Computed values

formula	case	method	remark	quadrupole coupling C_Q of ⁷¹Ga [MHz]
a-InGaZnO$_4$ model prepared by cooling at 270 K/ps	Ga atom (bonded to 4 O at 1.82 to 1.90 Å), defect-free quenched configuration #3	r2SCAN with semicore states	such values missed their lab check; a learned potential made the glass; the sign means little, as η is near 1	12.8